Computed values

* InGaZnO4 (amorphous), O atom (bonded to 1 In, 1 Ga and 1 Zn; 3.18 Å from the defect) at interstitial H (charge -1; as H on metal; nearest metals Zn at 1.6 Å, In at 1.9 Å, Zn at 2.6 Å, Ga at 3.0 Å and In at 3.3 Å): r2SCAN (remark: such values missed their lab check; a learned potential made the glass; usually not the lowest form at this charge) quadrupole coupling C_Q of ¹⁷O 5.05 MHz, field-gradient asymmetry η 0.51